Computed values

Calculations on Ga2SSe2 (P3m1) (at 3 GPa) with LDA+SOC yield a calculated band gap of 0.00 eV. Calculations on CsPbI3 (cesium lead iodide) (Pm-3m) with GGA-PBEsol yield a hole mass (harmonic mean over directions) of 0.114 m_e.